Simulation summary

When ordered Sn₀.₂Ge₀.₂Si₀.₆ (space group Imm2) is calculated with PET-OMat-S (machine-learned potential), the lowest zone-center optical phonon frequency (negative if imaginary) is 65.64 1/cm. We ran PBEsol on ZnTiN₂ (zinc titanium nitride) (space group P3m1) and found that its lowest zone-center optical phonon frequency (negative if imaginary) is 75.19 1/cm. We ran r²SCAN on ZnCu₂Sc (space group P4/mmm) and found that its lowest zone-center optical phonon frequency (negative if imaginary) is 137.6 1/cm. When CoTiP (space group F-43m) is calculated with LDA, the lowest zone-center optical phonon frequency (negative if imaginary) is 324.9 1/cm. We ran PET-OMat-S (machine-learned potential) on NbRh2Zn (space group I4/mmm) and found that its lowest zone-center optical phonon frequency (negative if imaginary) is 142.1 1/cm. We ran LDA on CuNiPdSb (space group Pmmm) and found that its lowest zone-center optical phonon frequency (negative if imaginary) is 58.73 1/cm. We ran PBEsol on In₂Au₃Pd₂ (space group C2/m) and found that its lowest zone-center optical phonon frequency (negative if imaginary) is 57.00 1/cm. We ran MACE-MPA-0 (machine-learned potential) on Co₃Mn (space group R-3m) and found that its lowest zone-center optical phonon frequency (negative if imaginary) is 105.5 1/cm. When CrTa₂Hf₃N₆ (space group P3m1) is calculated with MACE-MPA-0 (machine-learned potential), the lowest zone-center optical phonon frequency (negative if imaginary) is 44.24 1/cm. When CdHg4Se2Te3 (space group I-4m2) is calculated with SevenNet-l3i5 (machine-learned potential), the lowest zone-center optical phonon frequency (negative if imaginary) is 16.44 1/cm. We ran MACE-MPA-0+D3(BJ) (machine-learned potential) on ZnHgSSe (space group P3m1) (-1.5% biaxial strain in the (10-10) plane) and found that its lowest zone-center optical phonon frequency (negative if imaginary) is 29.80 1/cm. We ran r²SCAN on CuPd₇ (space group Fmmm) and found that its lowest zone-center optical phonon frequency (negative if imaginary) is 87.59 1/cm. When TiSiC₂ (space group P6₃mc) is calculated with PET-OMat-S (machine-learned potential), the lowest zone-center optical phonon frequency (negative if imaginary) is 86.72 1/cm. We ran PBEsol on MoPtCo (space group Cmmm) and found that its lowest zone-center optical phonon frequency (negative if imaginary) is 106.7 1/cm. When AlCdBr₅ (space group Immm) is calculated with PET-MAD-S 1.6 (machine-learned potential), the lowest zone-center optical phonon frequency (negative if imaginary) is -55.96 1/cm. When CoRh₂Nb (space group P4/mmm) is calculated with HSE06, the lowest zone-center optical phonon frequency (negative if imaginary) is 154.6 1/cm. We ran PBEsol on Zn₂SrO₃ (space group Immm) and found that its lowest zone-center optical phonon frequency (negative if imaginary) is 86.27 1/cm, its ε_∞ (isotropic average) is 4.639 and its long-wavelength refractive index n_∞ averaged over polarisation directions is 2.154. We ran MACE-MPA-0 (machine-learned potential) on SnInBa₂As (space group P2₁/m) and found that its lowest zone-center optical phonon frequency (negative if imaginary) is 45.77 1/cm. When Mn3Zn11 (space group Immm) is calculated with MACE-MPA-0 (machine-learned potential), the lowest zone-center optical phonon frequency (negative if imaginary) is 31.06 1/cm. We ran MACE-MPA-0 (machine-learned potential) on GaMoZrC (space group P3m1) and found that its lowest zone-center optical phonon frequency (negative if imaginary) is 35.44 1/cm. We ran optB88-vdW on Ga₂SrAs₂ (space group P6₃/mmc) and found that its lowest zone-center optical phonon frequency (negative if imaginary) is 46.78 1/cm. We ran MACE-MPA-0 (machine-learned potential) on AuTl₅O₂Se (space group P4/mmm) and found that its lowest zone-center optical phonon frequency (negative if imaginary) is -144.6 1/cm. We ran PET-OMat-S (machine-learned potential) on GaAlPd₅Mg (space group I4mm) and found that its lowest zone-center optical phonon frequency (negative if imaginary) is 98.20 1/cm. We ran r2SCAN+D3(BJ) on C₅H₇N₁₁O₆ (space group P-1) and found that its lowest zone-center optical phonon frequency (negative if imaginary) is 36.31 1/cm. When CuSr₂LiO₄ (space group P4/mmm) is calculated with PBEsol, the lowest zone-center optical phonon frequency (negative if imaginary) is 110.8 1/cm. We ran PBEsol on CoMnGe (space group I4mm) and found that its lowest zone-center optical phonon frequency (negative if imaginary) is 195.3 1/cm. We ran PET-OMAD-S (machine-learned potential) on Sn₅PbS₆ (space group C2/m) and found that its lowest zone-center optical phonon frequency (negative if imaginary) is 16.40 1/cm. When BeNaAs (space group P6₃/mmc) (+2% biaxial strain in the (10-10) plane, other dimensions held) is calculated with r²SCAN, the lowest zone-center optical phonon frequency (negative if imaginary) is 61.86 1/cm, the ε_∞ (isotropic average) is 7.043 and the long-wavelength refractive index n_∞ averaged over polarisation directions is 2.654. When SnRb₂SeTe (space group P2₁/m) is calculated with PET-OMat-S (machine-learned potential), the lowest zone-center optical phonon frequency (negative if imaginary) is 27.72 1/cm. When AgTl₅O₂Te (space group P4/mmm) is calculated with MACE-MPA-0 (machine-learned potential), the lowest zone-center optical phonon frequency (negative if imaginary) is -166.2 1/cm. When In₄ZnAs₄S (space group R3m) is calculated with PET-OMAD-S (machine-learned potential), the lowest zone-center optical phonon frequency (negative if imaginary) is 30.15 1/cm. When MgCaC₂N₄ (space group R-3m) is calculated with PET-OMat-S (machine-learned potential), the lowest zone-center optical phonon frequency (negative if imaginary) is 38.95 1/cm.